H interstitial in 1:1:4 (In:Ga:Zn) amorphous In-Ga-Zn oxide, 156-atom sample no. 1, Fermi level at the conduction band minimum, against ½H2 by HSE06 (relaxed in HSE06) (remark: a learned potential made the glass; not checked against measurements) → site-minimum formation energy, charge +1 -0.88 eV, lowest formation energy over sites at charge -1, considering only hydride configurations at -1 0.83 eV, formation energy of a hydroxyl with two nearby trapped electrons at the most stable site in charge state -1 -0.01 eV
an O vacancy in amorphous In-Ga-Zn oxide (In:Ga:Zn = 10:1:1), 177-atom sample no. 7, Fermi level at the conduction band minimum, against ½O2 by HSE06 (relaxed in HSE06) (remark: a learned potential made the glass; not checked against measurements) → site-minimum formation energy, charge +2 1.47 eV, site-minimum formation energy, charge 0 2.05 eV
H interstitial in 1:3:2 (In:Ga:Zn) amorphous In-Ga-Zn oxide, 168-atom sample no. 6, Fermi level at the conduction band minimum, against ½H2 by HISS (remark: a learned potential made the glass; not checked against measurements) → site-minimum formation energy, charge +1 -0.13 eV, lowest formation energy over sites at charge -1, considering only hydride configurations at -1 0.21 eV, formation energy of a hydroxyl with two nearby trapped electrons at the most stable site in charge state -1 -0.19 eV
H interstitial in 2:2:1 (In:Ga:Zn) amorphous In-Ga-Zn oxide, 168-atom sample no. 6, Fermi level at the conduction band minimum, against ½H2 by DFT (r2SCAN) (remark: a learned potential made the glass; not checked against measurements; includes a lasting rearrangement of the glass) → formation energy of a hydroxyl with two nearby trapped electrons at the most stable site in charge state -1 0.08 eV
interstitial H in amorphous In-Zn-O with an In/Zn atomic ratio of 1/2, 156-atom sample no. 5, Fermi level at the conduction band minimum, against ½H2 by HISS (remark: a learned potential made the glass; not checked against measurements) → site-minimum formation energy, charge +1 -0.95 eV, lowest formation energy over sites at charge -1, considering only hydride configurations at -1 0.63 eV
interstitial H in amorphous Ga-Zn-O with an Ga/Zn atomic ratio of 1/2, 156-atom sample no. 5, Fermi level at the conduction band minimum, against ½H2 by hybrid DFT (HSE06) (remark: a learned potential made the glass; not checked against measurements) → site-minimum formation energy, charge +1 -0.58 eV, lowest formation energy over sites at charge -1, considering only hydride configurations at -1 -0.25 eV
an O vacancy in amorphous InGaZnO4, 168-atom sample no. 4, Fermi level at the conduction band minimum, against ½O2 by DFT (r2SCAN) (remark: a learned potential made the glass; not checked against measurements) → site-minimum formation energy, charge +2 2.12 eV, site-minimum formation energy, charge 0 2.98 eV
interstitial H in amorphous In-Ga-Zn oxide (In:Ga:Zn = 4:1:1), 174-atom sample no. 6, Fermi level at the conduction band minimum, against ½H2 by DFT (r2SCAN) (remark: a learned potential made the glass; not checked against measurements) → site-minimum formation energy, charge +1 -1.76 eV, lowest formation energy over sites at charge -1, considering only hydride configurations at -1 1.03 eV
interstitial H in amorphous In-Ga-O with an In/Ga atomic ratio of 1/2, 180-atom sample no. 4, Fermi level at the conduction band minimum, against ½H2 by hybrid DFT (HSE06) (remark: a learned potential made the glass; not checked against measurements) → site-minimum formation energy, charge +1 -1.07 eV, lowest formation energy over sites at charge -1, considering only hydride configurations at -1 0.55 eV
H interstitial in 2:1:2 (In:Ga:Zn) amorphous In-Ga-Zn oxide, 161-atom sample no. 2, Fermi level at the conduction band minimum, against ½H2 by HISS (remark: a learned potential made the glass; not checked against measurements; includes a lasting rearrangement of the glass) → formation energy of a hydroxyl with two nearby trapped electrons at the most stable site in charge state -1 -0.20 eV
V_O in a-In-Zn-O (In:Zn = 2:1), 168-atom sample no. 2, Fermi level at the conduction band minimum, against ½O2 by DFT (r2SCAN) (remark: a learned potential made the glass; not checked against measurements; the neutral vacancy may ionise in a larger cell) → site-minimum formation energy, charge 0 2.57 eV
interstitial H in amorphous In-Zn oxide (In:Zn = 1:5), 150-atom sample no. 1, Fermi level at the conduction band minimum, against ½H2 by DFT (r2SCAN) (remark: a learned potential made the glass; not checked against measurements) → site-minimum formation energy, charge +1 -1.36 eV, lowest formation energy over sites at charge -1, considering only hydride configurations at -1 0.99 eV